Calculated properties

## gaseous InH(OH), name: hydrido(hydroxo)indium
ωB97M-V//ωB97X-D3(BJ) results
proportion of In 5p character in the vertically ionised molecular orbital: 33 %
proportion of In 5s character in the vertically ionised molecular orbital: 32 %
proportion of H 1s character in the vertically ionised molecular orbital: 16 %
proportion of O 2p character in the vertically ionised molecular orbital: 13 %
hole-orbital weight outside the occupied free-atom shells (vertical ionization): 7 %
hole-orbital RMS radius (vertical ionisation): 1.9 Å

## gaseous In(PH3), name: (phosphine)indium
ωB97M-V//ωB97X-D3(BJ) results
proportion of In 5p character in the vertically ionised molecular orbital: 82 %
proportion of H 1s character in the vertically ionised molecular orbital: 5 %
hole-orbital weight outside the occupied free-atom shells (vertical ionization): 10 %
hole-orbital RMS radius (vertical ionisation): 2.2 Å

## gaseous In(allyl)Me, name: (allyl)(methyl)indium
ωB97M-V//ωB97X-D3(BJ) results
proportion of In 5p character in the vertically ionised molecular orbital: 34 %
proportion of C 2p character in the vertically ionised molecular orbital: 30 %
proportion of In 5s character in the vertically ionised molecular orbital: 24 %
hole-orbital weight outside the occupied free-atom shells (vertical ionization): 6 %
hole-orbital RMS radius (vertical ionisation): 2.2 Å